First-principles data

Compound  Symmetry  Case  Theory  Remark  Result
β-Ga2O3  C2/m  H on O's site, threefold (two tetrahedral Ga neighbors) O site, charge +1, no free-carrier scattering, 1e20 defects/cm³, averaged over directions  HSE06 (partly with r²SCAN force constants) + T-matrix and Boltzmann transport  the same calculation in r2SCAN missed its lab check on dopants that give free carriers; the defect's scattering is probably a little low  lattice thermal conductivity κ$_{L}$ at 300 K including only the force-constant perturbation of the defect 14.8 W/(m K)
aniline adsorbed on fluorinated monoclinic HfO2(-111), with 18.3 F per nm²  -  coverage 0.76 per nm², intact  RPBE-D3//r²SCAN+rVV10  not checked against measurements; the surface is metastable, as it has a lower form; a bond of the surface opens  adsorption energy (negative if bound) -1.82 eV
subsurface interstitial F under the Si-terminated C54-TiSi2(111) surface  -  axes a < b < c, the most weakly bound atom of an adsorbed layer of 10.3 F atoms/nm² (7 per cell), with the others left on the surface, most stable site 2.15 to 4.3 Å deep  rev-vdW-DF2  the clean surface is partly reconstructed; the layer reconstructs the surface, and other reconstructions may be lower; metastable, as a structure with a displaced host atom lies lower  lowest of the three F normal-mode frequencies in a rigid host 239 cm^-1; middle of the three vibrational frequencies of F (host atoms fixed) 292 cm^-1; ν$_{max}$(F) (highest of 3 modes, fixed host) 423 cm^-1
O at the asymmetric 61.9° grain boundary (1 -5 5)/(-7 -1 1) (Σ17) in fluorite CoSi2  -  lowest arrangement found, 3.96 solute atoms per nm²  r²SCAN + Landauer transport  this method missed its lab check on pure metals' clean boundaries; the solute changed the boundary's structure; a lower structure may exist; without spin, though a magnetic state lies lower; may not be converged  impurity-induced excess boundary resistance (resistance × area) -0.25 fΩ m²; ASR (area-specific resistance) 2.72 fΩ m²; average electron reflection coefficient, incident from the (1 $\bar{5}$ 5) grain 68.6 %; average electron reflection coefficient, incident from the ($\bar{7}$ $\bar{1}$ 1) grain 68.2 %; area-normalised Landauer conductance, G/A 0.2516 ×10¹⁵ S/m²